Computed values

When SrSi4O9 (space group P-6c2) is calculated with GGA-PBEsol, the static dielectric constant is 9.4.

We ran GGA-PBEsol on AgAlSiSe4 (space group I-4) and found that its static dielectric constant is 9.8.

We ran GGA-PBEsol on Ba2Cu2Cd2Te5 (space group #12) (remark: doubtful) and found that its static dielectric constant is 20.1.

We ran GGA-PBEsol on LiSrH3 (space group #221) (lattice parameters set to LiBaH3 values) (remark: doubtful) and found that its static dielectric constant is 28.2.

We ran GGA-PBEsol on Cs3Cl2Br (space group #164) and found that its static dielectric constant is 5.9.

We ran GGA-PBEsol on FrLiHgTe2 (space group #119) (remark: doubtful) and found that its static dielectric constant is 14.6.

When Sr4Ga6O12S (space group I-43m) is calculated with GGA-PBEsol, the static dielectric constant is 13.0.

We ran GGA-PBEsol on InAl5As3P3 (space group #156) (remark: doubtful) and found that its static dielectric constant is 11.8.

We ran GGA-PBEsol on CdZn3Se2Te2 (space group #25) (remark: doubtful) and found that its static dielectric constant is 11.9.

When CdH12TeO9 (space group #146) is calculated with GGA-PBEsol, the static dielectric constant is 7.2.

When RbIrS2 (space group #164) is calculated with DFT-LDA, the static dielectric constant is 11.0.

Experimentally, unstrained KCNS (Pbcm) has a static permittivity of 7.9 (298 K, at 2 MHz). When orthorhombic KCNS (+1% axial strain in the [100] direction) is calculated with GGA-PBEsol, the static dielectric constant is 6.3.

In the lab, ZrSiO4 (phase not stated) shows a static permittivity of 12.6 (at 1 MHz). When ZrSiO4 (space group #65) is calculated with r²SCAN, the static dielectric constant is 29.8.

We ran N12 on Li4UO5 (space group I4/m) (+2.25% biaxial strain in the (001) plane) and found that its static dielectric constant is 17.2.

We ran GGA-PBEsol on NaBaCdSb (space group #216) (remark: doubtful) and found that its static dielectric constant is 52.7.

We ran GGA-PBEsol on MgZnSSe (space group Pm) (+0.8% biaxial strain in the (001) plane) and found that its static dielectric constant is 8.4.